ZrSe₂, two-dimensional crystal, keeping the ZrS₂ lattice by LDA (VWN) → DOS within ~0.2 eV of EF 0.163 states/eV per atom
cubic CaRuO3 (Pm-3m) by PBE (remark: not the ground state) → DOS within ~0.2 eV of EF 0.386 states/eV per atom, spin polarization near EF -12.08 %, maximum local spin moment 1.089 μ_B
NbWSe4 (P-6m2), -3.6% biaxial strain in the (0001) plane by r2SCAN → DOS within ~0.2 eV of EF 0.470 states/eV per atom
TaNb3N4 (Pm), -1% uniaxial strain along [010] by r2SCAN → DOS within ~0.2 eV of EF 0.272 states/eV per atom
VTi₂Hf₂N₅ (R3m) by PBE → DOS within ~0.2 eV of EF 0.464 states/eV per atom
MoHfCSi (R3m) by r2SCAN → DOS within ~0.2 eV of EF 0.296 states/eV per atom, average electron speed at the Fermi level 3.598 10⁵ m/s
GeZnTe2 (I4/mcm), on the lattice of SnZnTe2 by PBEsol → DOS within ~0.2 eV of EF 0.499 states/eV per atom
Fe₃SO₆ (R3) by LDA → DOS within ~0.2 eV of EF 0.749 states/eV per atom, spin polarization near EF -75.57 %, maximum local spin moment 3.199 μ_B
SrPBr (I4mm), keeping the SrPCl lattice by revPBE+D3(BJ) → DOS within ~0.2 eV of EF 0.144 states/eV per atom
Ti3NiSi4 (Pm) by r2SCAN → DOS within ~0.2 eV of EF 0.547 states/eV per atom
PdSi (F-43m), at 12 GPa by PBEsol → DOS within ~0.2 eV of EF 0.400 states/eV per atom, average electron speed at the Fermi level 10.42 10⁵ m/s
NaHgBr2 (R-3m) by LAK → DOS within ~0.2 eV of EF 1.008 states/eV per atom, average electron speed at the Fermi level 1.730 10⁵ m/s
Ru (Im3̄m) by revPBE → DOS within ~0.2 eV of EF 2.047 states/eV per atom
CeAsP (P4/nmm) by PBE (remark: doubtful) → DOS within ~0.2 eV of EF 0.546 states/eV per atom
ZrHf₂C₃ (I4/mmm) by PBE → DOS within ~0.2 eV of EF 0.137 states/eV per atom
Mg6AuSb (Amm2) by r²SCAN+SOC (remark: doubtful) → DOS within ~0.2 eV of EF 0.287 states/eV per atom
TaNb (R-3m) by PBEsol → DOS within ~0.2 eV of EF 1.383 states/eV per atom, average electron speed at the Fermi level 4.673 10⁵ m/s
HfZrN2 (P4/mmm) by LAK → DOS within ~0.2 eV of EF 0.315 states/eV per atom, average electron speed at the Fermi level 9.997 10⁵ m/s
orthorhombic PtSi by rVV10 → DOS within ~0.2 eV of EF 0.249 states/eV per atom
NbTaSiGe (Pmm2) by r2SCAN → DOS within ~0.2 eV of EF 0.339 states/eV per atom
Al₂Co₂Ti₃ (C2/m), +1.5% (001) biaxial strain by PBE → DOS within ~0.2 eV of EF 0.903 states/eV per atom
CuSr₂O₃ (Immm) by PBEsol → DOS within ~0.2 eV of EF 0.117 states/eV per atom
FeYO₃ (Pm3̄m) by r2SCAN → DOS within ~0.2 eV of EF 0.330 states/eV per atom, spin polarization near EF -44.10 %, maximum local spin moment 3.120 μ_B
purple plague (Al₂Au) (Fm3̄m) by r2SCAN → DOS within ~0.2 eV of EF 0.293 states/eV per atom, average electron speed at the Fermi level 11.24 10⁵ m/s, VRH shear modulus G 45.53 GPa, aggregate Young's modulus Y (VRH) 121.2 GPa, C11 162.1 GPa, C12 98.24 GPa